the aqueous equilibrium [Zr(OH)2(H2O)6]²⁺ + NO3⁻ + H⁺ ⇌ [Zr(NO3)(OH)(H2O)5]²⁺ + 2 H2O, ligand, in any protonation state: nitrate / ωB97M-V/SMD//B3LYP-D4 with no outer waters and a literature proton hydration energy (remark: not checked against measurements, and ωB97M-V/SMD's mean absolute error on binding constants is 8.1 log units) / log K at 25 °C: 1.6 / standard molar Gibbs energy of reaction at 25 °C: -9.1 kJ mol⁻¹
reaction [TaO(OH)3(H2O)2] + C2F3O2⁻ + H⁺ ⇌ [Ta(C2F3O2)(OH)4(H2O)] + H2O in aqueous solution, ligand, in any protonation state: trifluoroacetate / PBE0-D3(BJ)/SMD//B3LYP-D4 with no outer waters and a literature proton hydration energy (remark: not checked against measurements, and ωB97M-V/SMD's mean absolute error on binding constants is 8.1 log units) / log K at 25 °C: 7.3
1:1 complex formation in water (Zr(OH)4(H2O)2 + C3H4O4 ⇄ Zr(C3H2O4)(OH)2(H2O)4), ligand, in any protonation state: malonate / r²SCAN-D4/SMD//B3LYP-D4 with 12 explicit outer waters (remark: not checked against measurements, and ωB97M-V/SMD's mean absolute error on binding constants is 1.8 log units) / log K at 25 °C: 8.3
ligand exchange between [Ge(OH)5]⁻ and C2H2O4 yielding [Ge(C2O4)(OH)3(H2O)]⁻ and H2O in aqueous solution, ligand, in any protonation state: oxalate / r²SCAN-D4/SMD//B3LYP-D4 with 12 explicit outer waters (remark: not checked against measurements, and ωB97M-V/SMD's mean absolute error on binding constants is 1.8 log units) / log K at 25 °C: 10.6
[Sn(HO2)(OH)5]²⁻(aq) + H2O2(aq) ⇌ [Sn(HO2)2(OH)4]²⁻(aq) + H2O, ligand, in any protonation state: peroxide / r²SCAN-D4/SMD//B3LYP-D4 with 12 explicit outer waters (remark: not checked against measurements, and ωB97M-V/SMD's mean absolute error on binding constants is 1.8 log units) / log K at 25 °C: -0.3
conversion of [Ti(OH)4(H2O)2] to [TiO(CHO2)(OH)(H2O)3] in water with uptake of CH2O2 and release of H2O, ligand, in any protonation state: formate / ωB97M-V/SMD//B3LYP-D4 with 12 explicit outer waters plus a DLPNO-CCSD(T) correction found without them (remark: not checked against measurements, and ωB97M-V/SMD's mean absolute error on binding constants is 1.8 log units) / log K at 25 °C: 13.4
reaction [Ge(C3H3O4)(OH)3(H2O)] + C3H4O4 ⇌ [Ge(C3H2O4)2(H2O)2] + 2 H2O in aqueous solution, ligand, in any protonation state: malonate / r²SCAN-D4/SMD//B3LYP-D4 with 12 explicit outer waters (remark: not checked against measurements, and ωB97M-V/SMD's mean absolute error on binding constants is 1.8 log units) / log K at 25 °C: 3.9
conversion of [MoO2(OH)2(H2O)] to [MoO2(C4H4O5)(H2O)2] in water with uptake of C4H6O5 and release of H2O, ligand, in any protonation state: L-malate / PBE0-D3(BJ)/SMD//B3LYP-D4 with 12 explicit outer waters (remark: not checked against measurements, and ωB97M-V/SMD's mean absolute error on binding constants is 1.8 log units) / log K at 25 °C: 4.1
conversion of [ZrF(OH)3(H2O)2] to [ZrF2(OH)2(H2O)2] in water with uptake of HF and release of H2O / LC-ωPBE-D3(BJ)/SMD//B3LYP-D4 with no outer waters (remark: not checked against measurements, and ωB97M-V/SMD's mean absolute error on binding constants is 8.1 log units) / log K at 25 °C: 11.9
reaction [Ti(OH)4(H2O)2] + C6H6O ⇌ [Ti(C6H5O)(OH)3(H2O)] + 2 H2O in aqueous solution, ligand, in any protonation state: phenolate / r²SCAN-D4/SMD//B3LYP-D4 with 12 explicit outer waters (remark: not checked against measurements, and ωB97M-V/SMD's mean absolute error on binding constants is 1.8 log units) / log K at 25 °C: 3.3
the aqueous equilibrium [CrO2(O2)(H2O)] + H2O2 ⇌ [CrO(O2)2(H2O)] + H2O, ligand, in any protonation state: peroxide / ωB97M-V/SMD//B3LYP-D4 with 12 explicit outer waters plus a DLPNO-CCSD(T) correction found without them (remark: not checked against measurements, and ωB97M-V/SMD's mean absolute error on binding constants is 1.8 log units; a large T1 diagnostic) / log K at 25 °C: 3.2
the aqueous equilibrium [RuO2F2(H2O)] + HF ⇌ [RuOF3(OH)(H2O)] / ωB97M-V/C-PCM//B3LYP-D4 with no outer waters (remark: not checked against measurements, and ωB97M-V/SMD's mean absolute error on binding constants is 8.1 log units) / log K at 25 °C: -5.2
conversion of [WOF(OH)2(H2O)2] to [WOF2(OH)(H2O)2] in water with uptake of HF and release of H2O / r²SCAN-D4/SMD//B3LYP-D4 with 12 explicit outer waters (remark: not checked against measurements, and ωB97M-V/SMD's mean absolute error on binding constants is 1.8 log units) / log K at 25 °C: 0.1
[SiO2F(OH)]²⁻(aq) + HF(aq) ⇌ [SiO2F2]²⁻(aq) + H2O / r²SCAN-D4/SMD//B3LYP-D4 with 12 explicit outer waters (remark: not checked against measurements, and ωB97M-V/SMD's mean absolute error on binding constants is 1.8 log units) / log K at 25 °C: 4.3
ligand exchange between [TeO(OH)5]⁻ and H2O2 yielding [TeO(HO2)(OH)4]⁻ and H2O in aqueous solution, ligand, in any protonation state: peroxide / LC-ωPBE-D3(BJ)/SMD//B3LYP-D4 with no outer waters (remark: not checked against measurements, and ωB97M-V/SMD's mean absolute error on binding constants is 8.1 log units) / log K at 25 °C: -1.0
the aqueous equilibrium [Ge(OH)4] + H4SiO4 ⇌ [Ge(H3SiO4)(OH)3] + H2O, ligand, in any protonation state: silicate / DLPNO-CCSD(T)/CBS//B3LYP-D4 plus ωB97M-V/SMD solvation with no outer waters (remark: not checked against measurements, and ωB97M-V/SMD's mean absolute error on binding constants is 8.1 log units) / log K at 25 °C: -0.6
1:1 complex formation in water (Hf(OH)4(H2O)2 + C2H4O2 ⇄ Hf(C2H3O2)(OH)3(H2O)3), ligand, in any protonation state: acetate / PBE0-D3(BJ)/SMD//B3LYP-D4 with 12 explicit outer waters (remark: not checked against measurements, and ωB97M-V/SMD's mean absolute error on binding constants is 1.8 log units) / log K at 25 °C: 2.6
aqueous equilibrium [Hf(OH)2(H2O)6]²⁺ + Cl⁻ + H⁺ ⇌ [HfCl(OH)(H2O)6]²⁺ + H2O / r²SCAN-D4/SMD//B3LYP-D4 with 12 explicit outer waters (remark: not checked against measurements, and ωB97M-V/SMD's mean absolute error on binding constants is 1.8 log units) / log K at 25 °C: -3.1
aqueous equilibrium [WOF5]⁻ + HF ⇌ [WF6(OH)]⁻ / ωB97M-V/C-PCM//B3LYP-D4 with no outer waters (remark: not checked against measurements, and ωB97M-V/SMD's mean absolute error on binding constants is 8.1 log units) / log K at 25 °C: -12.8
1:1 complex formation in water (Sb(OH)3 + NH3 ⇄ Sb(NH3)(OH)3) / PBE0-D3(BJ)/SMD//B3LYP-D4 with 12 explicit outer waters (remark: not checked against measurements, and ωB97M-V/SMD's mean absolute error on binding constants is 1.8 log units) / log K at 25 °C: -0.2
[SnF3(OH)3]²⁻(aq) + HF(aq) ⇌ [SnF4(OH)2]²⁻(aq) + H2O / LC-ωPBE-D3(BJ)/SMD//B3LYP-D4 with no outer waters (remark: not checked against measurements, and ωB97M-V/SMD's mean absolute error on binding constants is 8.1 log units) / log K at 25 °C: 9.8
complex formation equilibrium NH2OH + [TiO(H2O)5]²⁺ ⇌ [Ti(NH2O)(OH)(H2O)4]²⁺ + H2O in aqueous medium, ligand, in any protonation state: hydroxylamine / r²SCAN-D4/SMD//B3LYP-D4 with 12 explicit outer waters (remark: not checked against measurements, and ωB97M-V/SMD's mean absolute error on binding constants is 1.8 log units) / log K at 25 °C: 8.6
conversion of [Hf(OH)4(H2O)2] to [Hf(CHO2)(OH)3(H2O)2] in water with uptake of CH2O2 and release of H2O, ligand, in any protonation state: formate / ωB97M-V/SMD//B3LYP-D4 with no outer waters (remark: not checked against measurements, and ωB97M-V/SMD's mean absolute error on binding constants is 8.1 log units) / log K at 25 °C: 6.2 / standard molar Gibbs energy of reaction at 25 °C: -35.6 kJ mol⁻¹
reaction [WO4]²⁻ + C4H6O6 ⇌ [WO2(C4H3O6)(OH)(H2O)]²⁻ in aqueous solution, ligand, in any protonation state: L-tartrate / r²SCAN-D4/SMD//B3LYP-D4 with 12 explicit outer waters (remark: not checked against measurements, and ωB97M-V/SMD's mean absolute error on binding constants is 1.8 log units) / log K at 25 °C: 6.9
reaction [Ti(OH)4(H2O)2] + C4H6O5 ⇌ [Ti(C4H3O5)(OH)(H2O)2] + 3 H2O in aqueous solution, ligand, in any protonation state: L-malate / ωB97M-V/SMD//B3LYP-D4 with 12 explicit outer waters (remark: not checked against measurements, and ωB97M-V/SMD's mean absolute error on binding constants is 1.8 log units) / log K at 25 °C: 9.4 / standard molar Gibbs energy of reaction at 25 °C: -53.7 kJ mol⁻¹
reaction [Ti(OH)4(H2O)2] + C3H6O3 ⇌ [Ti(C3H4O3)(OH)2(H2O)2] + 2 H2O in aqueous solution, ligand, in any protonation state: L-lactate / ωB97M-V/C-PCM//B3LYP-D4 with no outer waters (remark: not checked against measurements, and ωB97M-V/SMD's mean absolute error on binding constants is 8.1 log units) / log K at 25 °C: 7.9
ligand exchange [Ge(OH)6]²⁻ + C3H4O4 → [Ge(C3H2O4)(OH)4]²⁻ + 2 H2O in water, ligand, in any protonation state: malonate / ωB97M-V/SMD//B3LYP-D4 with 12 explicit outer waters (remark: not checked against measurements, and ωB97M-V/SMD's mean absolute error on binding constants is 1.8 log units; a species often fell apart among outer waters) / log K at 25 °C: 11.7 / standard molar Gibbs energy of reaction at 25 °C: -67.1 kJ mol⁻¹
formation of [HfCl2(OH)2(H2O)2] and H2O from [HfCl(OH)3(H2O)2], Cl⁻ and H⁺ in aqueous solution / DLPNO-CCSD(T)/CBS//B3LYP-D4 plus ωB97M-V/SMD solvation with no outer waters and a literature proton hydration energy (remark: not checked against measurements, and ωB97M-V/SMD's mean absolute error on binding constants is 8.1 log units) / log K at 25 °C: 9.1
the aqueous equilibrium [Ti(OH)4(H2O)2] + C3H7NO3 ⇌ [Ti(C3H6NO3)(OH)3(H2O)] + 2 H2O, ligand, in any protonation state: L-serinate / PBE0-D3(BJ)/SMD//B3LYP-D4 with no outer waters (remark: not checked against measurements, and ωB97M-V/SMD's mean absolute error on binding constants is 8.1 log units) / log K at 25 °C: 8.9
[VO(O2)(H2O)4]⁺(aq) + H2O2(aq) ⇌ [VO(H2O2)(O2)(H2O)3]⁺(aq) + H2O, ligand, in any protonation state: peroxide / LC-ωPBE-D3(BJ)/SMD//B3LYP-D4 with no outer waters (remark: not checked against measurements, and ωB97M-V/SMD's mean absolute error on binding constants is 8.1 log units) / log K at 25 °C: -5.2
conversion of [Si(OH)4] to [Si(C9H6NO)(OH)3] in water with uptake of C9H7NO and release of H2O, ligand, in any protonation state: 8-hydroxyquinolinate / r²SCAN-D4/SMD//B3LYP-D4 with 12 explicit outer waters (remark: not checked against measurements, and ωB97M-V/SMD's mean absolute error on binding constants is 1.8 log units) / log K at 25 °C: -3.2
aqueous equilibrium [B(OH)4]⁻ + C3H4O4 ⇌ [B(C3H2O4)(OH)2]⁻ + 2 H2O, ligand, in any protonation state: malonate / ωB97M-V/SMD//B3LYP-D4 with 12 explicit outer waters plus a DLPNO-CCSD(T) correction found without them (remark: not checked against measurements, and ωB97M-V/SMD's mean absolute error on binding constants is 1.8 log units) / log K at 25 °C: 8.0